According to DFT-LDA, SSeZr (space group P-3m1, no. 164) (remark: doubtful: it includes the strain energy of another functional's geometry) has an E$_{form}$ of -1.52 eV atom⁻¹. At the DFT (PBEsol) level, L12 Al$_{3}$Sc (on the lattice of ScGa3) (remark: doubtful) shows a mean Fermi speed of 7.538 10⁵ m/s. According to AM05, O$_{4}$SiV (space group I4$_{1}$md, no. 109) has a maximum spin magnetic moment on a single atom of 0.773 μB. At the DFT (PBEsol) level, the titanium niobium silicide TiNbSi$_{2}$ (space group R-3m, no. 166) shows a V/N of 16.2 A^3/atom. At the r2SCAN+rVV10 level, delta-MoN (space group P63mc) shows an electronic DOS in a window of about ±0.4 eV centered on the Fermi energy of 0.375 states/eV per atom. According to DFT (PBEsol), ordered In$_{0.75}$Al$_{0.25}$ (space group I4/mmm, no. 139) has an electronic DOS in a window of about ±0.2 eV centered on the Fermi energy of 0.406 states/eV per atom and a mean Fermi speed of 12.25 10⁵ m/s. At the MACE-MPA-0 (machine-learned potential) level, ordered In$_{0.5}$Al$_{0.5}$Sb (space group R3m, no. 160) shows a V/N of 32.9 A^3/atom. At the DFT (PBEsol) level, BaCaAsI (space group Pmm2) shows a calculated density of 3.408 g/cm^3, a mean distance to the closest neighbouring atom of 2.955 Å, a cell length a of 4.873 Å, a b lattice parameter of 5.008 Å, a lattice parameter c of 7.571 Å and an As-site bond length averaged over the 4 nearest neighbours of 2.916 Å. According to r2SCAN meta-GGA, ordered Mg$_{0.25}$Cd$_{0.75}$Se (space group Amm2, no. 38) (+1.5% uniaxial strain along [100]) has a m$_{h}$* (harmonic average over directions) of 0.361 m0, a strain energy of 0.754 meV per atom and a σ$_{uniaxial}$ (tensile > 0) of 0.668 GPa. At the DFT (PBEsol) level, InAlO3 (space group P63/mmc) (at 1.5 GPa) shows a ΔV/V$_{0}$ of -0.744 %. At the rev-vdW-DF2 level, the niobium molybdenum selenide Nb$_{3}$MoSe$_{8}$ (space group Pmm2, no. 25) (-3% biaxial strain in the (010) plane) (remark: doubtful) shows a strain energy of 21.41 meV per atom. According to DFT (PBEsol), FNZr (space group F-43m, no. 216) (-1% uniaxial strain along [001]) has a low-frequency dielectric constant of 34.1.